Calculated properties

formula  symmetry  case  method  remark  result  lab value
NiSiO3(001) surface  C2/c  4.9-Å-thick slab  PBEsol+SOC  -  largest spin moment on one atom 1.611 μB; largest orbital moment on one atom, in size 0.233 μB  -
CsH2N  P1  neutral Cs vacancy, 52-atom cell  hybrid DFT (HSE06)  doubtful: the result may have an error that comes from the set-up or the analysis  largest spin moment on one atom 0.091 μB  -
EuFCl  P4/nmm  -  PBEsol+SOC  doubtful  largest spin moment on one atom 6.640 μB; largest orbital moment on one atom, in size 0.053 μB  -
VMn2Se3  Pm  -  r²SCAN+rVV10  -  largest spin moment on one atom 3.868 μB  -
Al2O3  Pbcn  vanadium on the Al site, 1/16 substitution  hybrid DFT (HSE06)  doubtful: two programs disagree under PBEsol  largest spin moment on one atom 1.614 μB  -
scheelite-type EuVO4  -  -  PBEsol+U+SOC  -  largest spin moment on one atom 5.870 μB; largest orbital moment on one atom, in size 1.602 μB  -
CrIr3  Pm-3m  -  DFT-PBEsol  -  largest spin moment on one atom 1.584 μB  -
tungstenite (WS2)  P63/mmc  Au on the W site, 1/8 substitution  OFR2  -  largest spin moment on one atom 0.369 μB  -
Li4IrO4(110) surface  I4/m  10.1-Å-thick slab  DFT (r2SCAN)  not the ground state; doubtful: two programs disagree under PBEsol  largest spin moment on one atom 1.446 μB  -
BiCrF6  R-3  -  DFT-PBEsol  -  largest spin moment on one atom 2.496 μB  -
Rb2MnI6(111) surface  Fm-3m  12.8-Å-thick slab  HISS  -  largest spin moment on one atom 4.166 μB  -
Mn6Co5Ni  Immm  -  hybrid DFT (HSE06)  -  largest spin moment on one atom 3.625 μB  -
1T-VS2  P-3m1  -  HSE06+D3(BJ)  -  largest spin moment on one atom 1.194 μB  -
Cs2OsO2F4  I4/mmm  N on the O site, 1/8 substitution  DFT-PBEsol  doubtful: two programs disagree under PBEsol  largest spin moment on one atom 0.712 μB  -
CoPt5(10-10) surface  P-62m  4.1-Å-thick slab  DFT (r2SCAN)  -  largest spin moment on one atom 2.347 μB  -
CaPuO4  R-3m  -  PBEsol+SOC  -  largest spin moment on one atom 2.134 μB; largest orbital moment on one atom, in size 2.275 μB  -
PaCl4  I41/amd  (001) surface, 11.2 Å film  HISS  -  largest spin moment on one atom 0.916 μB  -
UAsS  P4/nmm  -  HISS  -  largest spin moment on one atom 2.403 μB  ordered moment 1.2 μB (ZrSiS type, for U)
Cu2Ge3O8(100) surface  C2/m  9.6-Å-thick slab  DFT-PBEsol  not the ground state  largest spin moment on one atom 0.651 μB  -
Sr3VSi2O8  P-3m1  -  r²SCAN+D3(BJ)-ATM  -  largest spin moment on one atom 2.345 μB  -
CuNb2O6  -  (100) film, about 11 Å thick (on the ordered crystal's own axes)  N12  not the ground state  largest spin moment on one atom 0.553 μB  -
Cs2V5O13  I4mm  -  PBEsol+U  -  largest spin moment on one atom 0.901 μB  -
YVO3(001) surface  Pnma  7.8-Å-thick slab  HSE12s  -  largest spin moment on one atom 1.666 μB  -
RbIrPoO6(11-20) surface  P312  5.5-Å-thick slab  DFT (LDA)  -  largest spin moment on one atom 0.149 μB  -